Relaxed structures from a DFT study of Au on Ga's site at the Ga core of the 90° Shockley partial in GaAs (F-43m)

They can include metastable forms and reference structures, such as a clean host or a free molecule. Learned potentials proposed many of the starting structures, and made any amorphous part.

The defect in the dipole's cell (As288AuGa287, charge -2), relaxed in r2SCAN:
576
Lattice="19.6274 -19.6999 0.0151 21.968 19.6999 -0.0305 0 0 16.0337" pbc="T T T"
As 20.441 -16.824 0.023
Ga 22.732 -15.998 0.014
As 15.683 -13.53 0.017
As 22.635 -13.54 0.008
Ga 18.006 -12.711 0.015
As 17.973 -10.25 0.01
As 10.981 -10.25 0.024
Ga 20.293 -9.434 0.005
As 20.324 -6.975 0.005
Ga 22.642 -6.153 -0.002
Ga 29.509 -6.196 0.006
Ga 8.593 -6.118 0.02
Ga 15.702 -6.133 0
As 36.227 -3.78 -0.009
As 8.502 -3.666 0.02
As 22.76 -3.692 -0.004
As 29.563 -3.739 -0.004
Ga 3.813 -2.868 0.025
Ga 18.182 -2.859 0.001
As 18.517 -0.415 -0.001
As 35.449 2.828 0.013
As 21.127 2.876 -0.008
Ga 23.46 3.706 -0.013
Ga 37.761 3.71 0
Ga 16.612 3.755 0.037
As 30.603 6.104 0.022
As 16.705 6.195 -0.003
As 23.578 6.162 -0.004
Ga 18.993 6.995 0.001
Ga 25.908 6.974 -0.001
Ga 32.941 6.96 0.002
As 12.137 9.422 -0.014
As 19.023 9.446 0.002
As 25.944 9.435 -0.001
Ga 14.431 10.221 0.017
Ga 21.319 10.265 -0.002
Ga 28.27 10.259 0.009
As 21.282 12.72 -0.003
As 28.244 12.722 -0.004
Ga 16.688 13.48 -0.009
Ga 23.583 13.542 -0.005
As 23.477 15.997 -0.008
Ga 18.851 16.806 -0.01
As 3.465 -0.417 0.096
Ga 1.135 0.419 0.052
Ga 7.919 0.398 0.056
As 14.36 2.998 0.096
Ga 30.594 3.615 0.064
As 14.404 12.659 0.057
Ga 31.876 -3.01 0.184
Ga 13.916 0.642 0.307
As 32.435 -0.621 0.677
Ga 11.661 0.609 1.295
As 34.707 -0.603 1.766
Ga 12.18 -6.051 1.949
As 12.244 -3.575 1.86
As 28.77 -0.47 1.918
Ga 24.32 0.426 1.925
As 10.983 2.928 1.89
Ga 8.733 6.99 1.918
As 16.984 -16.816 2.026
Ga 19.289 -15.987 2.025
As 19.175 -13.534 2.016
As 26.064 -13.51 1.98
Ga 14.473 -12.745 2.022
Ga 21.483 -12.718 2.009
As 14.467 -10.262 2.013
As 21.444 -10.261 2.006
As 28.316 -10.272 1.977
Ga 30.619 -9.499 1.993
Ga 9.817 -9.388 2.033
Ga 16.803 -9.433 2.016
Ga 23.748 -9.438 2.001
As 30.603 -7.073 2
As 16.839 -6.965 2.019
As 23.77 -6.984 2
As 9.829 -6.898 2.019
Ga 19.176 -6.15 2.01
Ga 26.076 -6.177 1.992
As 5.028 -3.672 2.035
As 19.301 -3.69 2.014
As 26.163 -3.719 1.986
Ga 35.103 -3.021 2.01
Ga 21.637 -2.856 1.996
Ga 28.467 -2.928 1.994
Ga 14.69 -2.821 1.991
As 21.964 -0.407 1.98
Ga 17.496 0.416 2.039
Ga 39.271 0.429 1.998
As 4.248 2.87 2.001
As 17.734 2.872 2.021
As 24.633 2.873 1.98
Ga 34.155 3.57 2.011
Ga 6.506 3.749 1.951
Ga 20.027 3.7 2.016
Ga 27.008 3.666 1.988
Ga 13.233 3.811 2.029
As 27.088 6.137 1.996
As 34.102 6.074 1.999
As 13.271 6.235 1.993
As 20.128 6.158 2.004
Ga 29.436 6.944 2.033
Ga 15.572 6.985 2.003
Ga 22.434 6.987 2.004
As 15.579 9.424 2.018
As 22.472 9.446 2.005
As 29.462 9.432 2.012
Ga 17.866 10.247 2.007
Ga 24.786 10.271 2.004
As 17.826 12.696 2.01
As 24.762 12.731 2.002
Ga 20.112 13.527 2.001
Ga 27.08 13.568 2.006
As 20.001 15.98 1.996
Ga 22.281 16.817 1.992
As 21.959 19.274 2.001
Ga 32.89 -6.296 2.103
Ga 7.349 -2.792 2.067
As 15.216 -0.423 2.082
Ga 4.664 0.422 2.076
As 31.704 2.771 2.118
As 32.852 -3.869 2.211
As 7.042 -0.339 2.204
Ga 31.024 0.388 2.391
As 11.755 -0.363 3.632
Ga 11.198 -2.747 3.918
As 38.07 -0.428 3.938
Ga 27.645 0.399 3.893
Ga 35.682 0.407 3.932
Ga 9.862 3.795 3.907
As 9.854 6.228 3.933
As 20.441 -16.826 4.026
Ga 22.735 -15.999 4.021
As 15.677 -13.545 4.022
As 22.626 -13.547 4.013
Ga 18.002 -12.722 4.018
Ga 24.922 -12.728 3.999
As 10.982 -10.263 4.029
As 17.973 -10.262 4.014
As 24.869 -10.281 4.003
Ga 27.167 -9.489 3.986
Ga 13.306 -9.39 4.01
Ga 20.293 -9.443 4.01
As 27.157 -7.052 3.995
As 20.326 -6.985 4.008
As 13.326 -6.903 3.988
Ga 29.463 -6.329 4.002
Ga 22.639 -6.157 4.002
Ga 15.684 -6.118 4.028
Ga 8.675 -6.001 4.031
As 29.452 -3.915 3.984
As 36.219 -3.754 4.045
As 15.783 -3.657 4.039
As 22.754 -3.7 3.996
As 8.703 -3.495 4.034
Ga 3.783 -2.878 4.025
Ga 25.068 -2.878 3.987
Ga 18.161 -2.85 4.02
As 3.444 -0.423 4.022
As 25.341 -0.423 3.965
Ga 1.124 0.417 4.011
Ga 20.87 0.42 4.024
As 28.147 2.826 4.015
As 14.295 2.86 3.998
As 21.167 2.871 4.01
As 35.412 2.856 4.005
As 7.575 2.996 3.986
Ga 16.585 3.682 4.011
Ga 23.495 3.701 3.998
Ga 37.75 3.696 3.99
As 16.68 6.14 4.01
As 23.599 6.164 4
Ga 32.942 6.943 4.012
Ga 12.144 7.019 3.989
Ga 18.976 6.964 4.007
Ga 25.928 6.986 4
As 12.127 9.447 4.002
As 19.006 9.42 4.009
As 25.971 9.456 4.002
Ga 14.437 10.197 4.03
Ga 21.303 10.252 4.007
Ga 28.302 10.3 4.011
As 21.267 12.708 4.006
As 28.308 12.784 4.003
Ga 16.679 13.495 4.022
Ga 23.568 13.532 4.002
As 23.454 15.986 3.997
Ga 18.839 16.819 3.993
As 18.524 -0.408 4.079
Ga 14.055 0.389 4.057
Ga 30.57 3.615 4.115
As 30.595 6.101 4.063
As 14.416 12.626 4.069
Ga 31.667 -3.043 4.208
Ga 8.08 0.608 4.287
As 31.142 -0.637 4.681
Ga 10.315 0.599 5.327
As 28.854 -0.626 5.746
As 10.939 2.925 5.895
As 16.955 -16.825 6.029
Ga 19.268 -16.001 6.028
As 19.164 -13.544 6.026
As 26.049 -13.508 6.021
Ga 14.509 -12.707 6.027
Ga 21.475 -12.729 6.021
As 21.432 -10.272 6.018
As 28.309 -10.266 5.995
As 14.487 -10.239 6.01
Ga 23.736 -9.451 6.006
Ga 30.61 -9.482 6.021
Ga 9.82 -9.395 6.034
Ga 16.82 -9.431 6.02
As 30.595 -7.054 6.028
As 16.858 -6.974 6.014
As 23.751 -6.999 6.008
As 9.83 -6.904 6.032
Ga 19.189 -6.155 6.015
Ga 26.057 -6.212 6.003
Ga 12.178 -6.054 6.012
As 26.116 -3.762 5.998
As 5 -3.701 6.019
As 19.316 -3.699 6.011
As 12.232 -3.569 6.009
Ga 28.413 -3.028 5.969
Ga 21.651 -2.866 6.007
Ga 35.053 -2.917 6.033
Ga 7.307 -2.812 6.014
As 34.747 -0.458 5.981
As 21.983 -0.419 6.018
Ga 24.301 0.433 5.993
Ga 39.232 0.416 5.962
As 4.232 2.873 6.015
As 17.703 2.865 6.019
As 24.626 2.879 6.01
Ga 13.232 3.714 5.975
Ga 20.017 3.687 6.007
Ga 26.982 3.694 5.999
Ga 34.231 3.684 6.047
Ga 6.497 3.751 6.014
As 20.123 6.148 6.009
As 34.154 6.15 6.017
As 13.255 6.166 5.985
As 27.08 6.157 6.012
Ga 8.716 6.996 5.955
Ga 15.553 6.96 6.015
Ga 22.433 6.974 6.004
Ga 29.424 6.97 6.046
As 15.57 9.405 6.035
As 22.467 9.434 6.008
As 29.458 9.448 6.023
Ga 17.86 10.232 6.014
Ga 24.782 10.255 6.006
As 17.826 12.682 6.019
As 24.75 12.714 6.003
Ga 20.107 13.534 6.008
Ga 27.066 13.545 6
As 19.997 15.991 6.002
Ga 22.279 16.826 5.998
As 21.964 19.285 5.978
Ga 32.89 -6.283 6.079
As 32.847 -3.856 6.147
Ga 14.645 -2.787 6.061
As 6.753 -0.403 6.088
Ga 4.474 0.41 6.057
Ga 17.324 0.419 6.074
As 31.897 2.835 6.124
As 14.933 -0.34 6.204
Ga 32.466 0.437 6.404
As 10.2 -0.391 7.633
Ga 10.816 -2.776 7.915
As 25.498 -0.425 7.933
Ga 27.894 0.409 7.882
Ga 9.866 3.768 7.912
As 20.428 -16.829 8.033
Ga 22.72 -16.002 8.029
As 15.681 -13.536 8.035
As 22.627 -13.545 8.026
Ga 18.003 -12.716 8.035
Ga 24.913 -12.691 8.018
As 10.982 -10.256 8.043
As 17.972 -10.255 8.03
As 24.875 -10.248 8.014
Ga 27.18 -9.458 8.003
Ga 13.317 -9.42 8.019
Ga 20.292 -9.438 8.025
As 20.324 -6.979 8.025
As 27.184 -7.013 8.01
As 13.357 -6.949 7.993
Ga 22.641 -6.157 8.018
Ga 29.48 -6.218 8.024
Ga 8.596 -6.117 8.036
Ga 15.707 -6.146 8.02
As 29.513 -3.778 8.01
As 36.203 -3.759 8.026
As 8.504 -3.662 8.034
As 15.835 -3.692 8.015
As 22.76 -3.696 8.016
Ga 3.807 -2.868 8.034
Ga 18.19 -2.867 8.02
Ga 25.08 -2.868 8.004
As 18.528 -0.422 8.024
As 38.197 -0.43 7.995
Ga 1.107 0.412 8.043
Ga 20.848 0.422 8.002
Ga 35.869 0.358 8.002
As 35.439 2.819 8.031
As 7.623 2.876 7.994
As 21.14 2.871 8.019
As 28.188 2.852 7.978
As 14.365 2.993 7.979
Ga 23.472 3.704 8.011
Ga 37.746 3.703 8.018
Ga 16.642 3.751 8.021
As 30.603 6.102 8.044
As 9.845 6.203 7.956
As 16.708 6.189 8.021
As 23.583 6.16 8.014
Ga 12.144 6.986 7.99
Ga 18.999 6.993 8.014
Ga 25.913 6.973 8.017
Ga 32.943 6.953 8.026
As 12.13 9.418 7.996
As 19.018 9.442 8.019
As 25.947 9.435 8.016
Ga 14.426 10.217 8.038
Ga 21.315 10.265 8.011
Ga 28.273 10.259 8.028
As 21.276 12.72 8.01
As 28.246 12.723 8.013
Ga 16.671 13.498 8.015
Ga 23.578 13.542 8.007
As 23.47 15.997 8
Ga 18.832 16.81 8.007
As 3.445 -0.418 8.091
Ga 7.91 0.396 8.068
Ga 30.594 3.614 8.091
As 14.394 12.657 8.076
Ga 31.8 -3.004 8.176
Ga 13.884 0.615 8.286
As 32.276 -0.652 8.573
Ga 11.639 0.614 9.316
As 12.242 -3.576 9.868
As 34.674 -0.514 9.929
Ga 24.322 0.422 9.947
As 10.964 2.933 9.889
Ga 13.208 3.822 9.927
As 16.98 -16.82 10.042
Ga 19.283 -15.991 10.041
As 19.174 -13.537 10.035
As 26.06 -13.512 10.005
Ga 14.472 -12.748 10.042
Ga 21.481 -12.721 10.029
As 14.468 -10.264 10.031
As 21.442 -10.265 10.026
As 28.315 -10.268 10.002
Ga 30.618 -9.488 10.009
Ga 9.818 -9.389 10.049
Ga 16.803 -9.434 10.036
Ga 23.745 -9.441 10.024
As 30.605 -7.064 10.01
As 16.841 -6.966 10.041
As 23.766 -6.988 10.021
As 9.828 -6.899 10.036
Ga 19.177 -6.151 10.031
Ga 26.07 -6.182 10.014
Ga 12.18 -6.053 9.96
As 5.02 -3.675 10.046
As 19.303 -3.691 10.037
As 26.155 -3.725 10.011
Ga 21.639 -2.858 10.018
Ga 28.456 -2.934 10.015
Ga 35.102 -2.912 10.04
Ga 14.685 -2.812 9.995
As 28.746 -0.476 9.963
As 21.965 -0.409 10.004
Ga 39.282 0.423 10.007
As 4.236 2.869 10.016
As 17.699 2.878 10.037
As 24.634 2.87 10.005
Ga 34.17 3.554 10.043
Ga 6.494 3.745 9.98
Ga 20.005 3.699 10.023
Ga 27.009 3.664 10.01
As 27.089 6.136 10.015
As 34.104 6.064 10.022
As 13.267 6.242 10.013
As 20.124 6.156 10.019
Ga 8.728 6.994 9.975
Ga 15.569 6.988 10.027
Ga 22.431 6.986 10.018
As 15.577 9.428 10.037
As 22.47 9.445 10.017
As 29.463 9.429 10.032
Ga 17.864 10.251 10.024
Ga 24.783 10.27 10.018
As 17.825 12.7 10.022
As 24.758 12.73 10.015
Ga 20.11 13.53 10.016
Ga 27.075 13.566 10.02
As 20.001 15.981 10.006
Ga 22.28 16.817 10.003
As 21.97 19.274 10.008
Ga 32.885 -6.254 10.115
Ga 7.341 -2.799 10.079
As 15.2 -0.406 10.078
Ga 4.641 0.419 10.077
Ga 17.485 0.42 10.051
As 31.716 2.752 10.133
Ga 29.439 6.94 10.055
As 32.856 -3.825 10.199
As 7.015 -0.349 10.201
Ga 31.02 0.365 10.374
As 11.741 -0.373 11.639
Ga 11.191 -2.754 11.926
Ga 27.629 0.401 11.923
Ga 35.828 0.405 11.908
As 14.223 2.866 11.885
As 20.442 -16.825 12.044
Ga 22.736 -16 12.043
As 15.687 -13.538 12.04
As 22.628 -13.548 12.033
Ga 18.007 -12.716 12.037
Ga 24.923 -12.73 12.025
As 10.982 -10.262 12.047
As 17.976 -10.258 12.034
As 24.873 -10.281 12.023
Ga 27.172 -9.485 12.011
Ga 13.306 -9.386 12.026
Ga 20.295 -9.441 12.03
As 20.327 -6.983 12.029
As 27.161 -7.05 12.016
As 13.323 -6.898 12.003
Ga 29.468 -6.326 12.017
Ga 22.64 -6.155 12.023
Ga 15.679 -6.104 12.042
Ga 8.671 -5.999 12.046
As 29.463 -3.912 12.001
As 22.754 -3.7 12.02
As 36.236 -3.743 12.038
As 8.696 -3.494 12.048
Ga 3.783 -2.879 12.04
Ga 25.068 -2.879 12.012
Ga 18.153 -2.84 12.036
As 3.45 -0.423 12.039
As 25.332 -0.425 11.993
As 38.183 -0.422 12.005
Ga 1.135 0.42 12.022
Ga 20.855 0.424 12.038
As 28.149 2.825 12.036
As 35.439 2.85 12.037
As 21.139 2.876 12.026
As 7.584 2.982 11.995
Ga 16.506 3.691 12.028
Ga 23.474 3.701 12.012
Ga 37.758 3.704 12.012
Ga 9.887 3.765 11.956
As 16.67 6.149 12.033
As 9.884 6.208 11.962
As 23.592 6.164 12.016
Ga 32.944 6.943 12.028
Ga 12.173 7.032 12.04
Ga 18.967 6.962 12.02
Ga 25.923 6.986 12.015
As 19.008 9.42 12.022
As 12.13 9.464 12.008
As 25.968 9.456 12.018
Ga 14.437 10.22 12.047
Ga 21.303 10.252 12.021
Ga 28.299 10.3 12.026
As 21.269 12.709 12.019
As 28.304 12.784 12.018
Ga 16.687 13.511 12.032
Ga 23.569 13.533 12.016
As 23.455 15.987 12.01
Ga 18.861 16.825 12.014
As 15.773 -3.638 12.053
As 18.508 -0.397 12.096
Ga 14.03 0.421 12.056
Ga 30.58 3.594 12.128
As 30.6 6.088 12.083
As 14.42 12.651 12.074
Ga 31.68 -3.034 12.211
Ga 8.053 0.577 12.282
As 31.175 -0.631 12.721
Ga 10.27 0.556 13.335
As 28.871 -0.615 13.761
As 34.828 -0.458 13.945
As 10.963 2.813 13.885
Ga 19.279 -15.995 14.05
As 19.17 -13.539 14.044
As 26.063 -13.515 14.037
Ga 14.512 -12.701 14.041
Ga 21.479 -12.724 14.039
As 21.438 -10.267 14.035
As 28.322 -10.27 14.012
As 14.487 -10.233 14.027
Ga 30.622 -9.478 14.039
Ga 9.818 -9.391 14.048
Ga 16.818 -9.422 14.035
Ga 23.742 -9.446 14.024
As 16.854 -6.964 14.029
As 23.759 -6.995 14.027
As 30.607 -7.046 14.044
As 9.828 -6.9 14.047
Ga 26.066 -6.203 14.021
Ga 19.186 -6.148 14.031
Ga 12.176 -6.046 14.027
As 26.133 -3.755 14.02
As 4.998 -3.702 14.037
As 19.309 -3.693 14.027
As 12.226 -3.561 14.025
Ga 28.433 -3.016 13.985
Ga 21.644 -2.862 14.024
Ga 35.089 -2.922 14.03
Ga 7.305 -2.813 14.035
As 21.969 -0.415 14.034
Ga 24.284 0.438 14.011
Ga 39.318 0.426 13.996
As 4.243 2.874 14.034
As 17.647 2.883 14.038
As 24.615 2.883 14.022
Ga 6.518 3.74 14.028
Au 13.297 3.712 14.018
Ga 19.973 3.689 14.021
Ga 26.975 3.698 14.01
As 20.112 6.15 14.025
As 13.317 6.209 13.99
As 27.076 6.16 14.027
As 34.157 6.155 14.034
Ga 8.737 6.984 13.972
Ga 15.56 7.025 14.032
Ga 22.424 6.974 14.02
As 22.464 9.434 14.024
As 29.457 9.447 14.037
As 15.598 9.459 14.047
Ga 17.883 10.26 14.027
Ga 24.779 10.255 14.022
As 17.848 12.7 14.024
As 24.748 12.714 14.019
Ga 20.126 13.543 14.026
Ga 27.063 13.545 14.016
As 20.018 15.994 14.02
Ga 22.298 16.83 14.021
As 22.026 19.29 14.018
As 16.971 -16.821 14.052
Ga 32.902 -6.272 14.094
Ga 14.635 -2.752 14.075
As 6.747 -0.406 14.116
Ga 4.472 0.41 14.081
Ga 17.298 0.438 14.089
As 31.919 2.82 14.149
Ga 34.249 3.691 14.055
Ga 29.423 6.968 14.057
As 32.872 -3.838 14.156
As 14.908 -0.301 14.216
Ga 32.582 0.433 14.417
As 10.203 -0.404 15.658
Ga 10.814 -2.779 15.94
As 25.492 -0.42 15.944
Ga 27.886 0.416 15.885
Ga 35.932 0.386 15.926
Ga 9.931 3.735 15.896
Ga 24.922 -12.687 16.026
As 24.888 -10.241 16.028
Ga 13.315 -9.413 16.035
Ga 27.195 -9.445 16.013
As 27.206 -6.994 16.025
As 13.354 -6.942 16.01
As 15.825 -3.678 16.027
Ga 25.081 -2.863 16.016
As 38.237 -0.429 16.007
Ga 20.836 0.427 16.017
As 7.657 2.878 16.012
As 28.185 2.856 15.988
As 9.884 6.18 15.956
Ga 12.183 6.984 15.971
